Crystal; Space group; Case; Theory; Surface energy per unit area [J m-2]
triclinic MnZr3(P2O7)4; P1, triclinic; (001) surface plane; DFT-r2SCAN; 0.8
hexagonal MgAu2Ga; P63/mmc, hexagonal; (21-30) surface plane; DFT-r2SCAN; 1.0